First-principles data

| crystal | symmetry | case | functional | remark | result |
|---|---|---|---|---|---|
| Mg2Cd3S4Se | #44 | - | DFT-PBEsol | without LO-TO splitting | top zone-centre optical mode 364 cm-1 |
| MgLi2SiS4 | I-42m | - | TASK | - | me* 0.51 m₀ |
| titanium palladium oxide TiPd2O6 | #162 | - | DFT-PBEsol | - | mean atomic volume 10.2 Å³/atom |
| calcium palladium silicide Ca2Pd3Si | #166 | gallium replacing silicon (Ga_Si), 1 in 4 | PET-MAD-S 1.6 (machine-learned potential) | - | substitution energy E_sub 0.11 eV |
| HgCN2 | #14 | bismuth replacing mercury (Bi_Hg), 1 in 8 | rVV10 | - | calculated max. energy gap near EF 0.678 eV; calculated gap between the highest occupied and lowest unoccupied levels 0.000 eV |
| titanium tantalum indium carbide Ti3TaIn2C2 | #156 | (11-20) surface, 4.7 Å film | DFT (r2SCAN) | - | density of states within about 0.2 eV of the Fermi energy 0.671 states/eV per atom |
| intermetallic CoPt2Ni3 (11-20) surface | #156 | 6.6 Å film | DFT-PBEsol | - | magnetic moment per atom 0.81 μB/atom |
| mercury platinum chloride HgPtCl6 | #12 | two-dimensional structure, 1 layer | r2SCAN+D3(BJ) | - | CBM depth below vacuum 5.49 eV |